- Cl-terminated Ge(001)-(2×1), neutral S atom on Ge's site, slab model with a 1.28 nm² lateral cell: HSE06-D3(BJ)//r²SCAN+rVV10 (remark: r2SCAN+rVV10 missed its lab check; includes a rearrangement of the surface; other bonds change too) segregation energy from the ninth atomic layer to the top atomic layer (negative if favourable) -1.37 eV